According to r²SCAN + SOC, Rb2Na3InBr6 (space group C2/m) has a bandgap (r2SCAN, SOC included) of 3.18 eV. According to r²SCAN + SOC, NaYGe2O6 (space group C2/c) has a bandgap (r2SCAN, SOC included) of 4.32 eV. At the r²SCAN + SOC level, TiIn2CaO6 (space group R3, #146) shows a bandgap (r2SCAN, SOC included) of 3.36 eV. At the r²SCAN + SOC level, Au2CaS2 (space group I4_1/amd, #141) shows a bandgap (r2SCAN, SOC included) of 1.42 eV. According to r²SCAN + SOC, Tl2InGaBr4 (space group P2/m) has a bandgap (r2SCAN, SOC included) of 1.37 eV. At the r²SCAN + SOC level, C10H20Cl3NbO2 (space group P-1, #2) shows a bandgap (r2SCAN, SOC included) of 2.38 eV. At the r²SCAN + SOC level, NiCuBiSe3 (space group P2_12_12_1, #19) shows a bandgap (r2SCAN, SOC included) of 0.26 eV. At the r²SCAN + SOC level, CeCaK2F8 (space group I-4m2, #119) shows a bandgap (r2SCAN, SOC included) of 2.79 eV. According to r²SCAN + SOC, SnMg3Cl8 (space group R-3m, #166) has a bandgap (r2SCAN, SOC included) of 3.35 eV. According to r²SCAN + SOC, C14H14N4O6 (space group P-1, #2) has a bandgap (r2SCAN, SOC included) of 1.49 eV. At the r²SCAN + SOC level, LaAgCdF6 (space group P42nm) shows a bandgap (r2SCAN, SOC included) of 2.66 eV. According to r²SCAN + SOC, InBeNaBr4 (space group P2_1/m, #11) has a bandgap (r2SCAN, SOC included) of 3.49 eV.